First-principles data

- monoclinic ordered Sr0.5Ca0.5N2 (C2, monoclinic), barium substitutional on calcium, 25% Ba-doped: M11-L near-Fermi-level density of states (DOS, window half-width ≈ 0.4 eV) 0.502 states/eV per atom
- monoclinic Li2PbGeS3Se (Cm, monoclinic): EV93 average electronic part of the relative permittivity 7.035, isotropically averaged refractive index n(λ → ∞) 2.652